Calculated properties

- Ta5SbAs3 (Cm), +2% biaxial strain in the (001) plane: GGA-PBEsol volume 19.0 Å³/atom
- barium niobium tin oxide (Ba2NbSnO6) (P4/mmm, tetragonal): GGA-PBE volume 14.8 Å³/atom
- Zn4CdS5 (I-4m2): SevenNet-0 (machine-learned potential) volume 21.3 Å³/atom
- Al4TeSeS2, two-dimensional (2D) nanosheet: HSE06@PBE (remark: doubtful) ionization energy 5.83 eV
- cesium selenide (Cs2Se) (Fdd2, orthorhombic): SevenNet-0 (machine-learned potential) energy of formation -1.01 eV/atom
- thallium sodium silver selenide (Tl2Na3Ag3Se4) (Cm, monoclinic), on the lattice of K2Na3Ag3Se4: RPBE (remark: doubtful) hole mass (harmonic mean over directions) 1.009 m_e
- Pt-Ni-Al compound PtNiAl3 (P3m1, trigonal), at 16 GPa: r²SCAN calculated band gap 0.00 eV
- PtAg4 (Im-3m): PET-OMat-S (machine-learned potential) lowest optical phonon at the zone centre (negative if imaginary) -33.63 cm⁻¹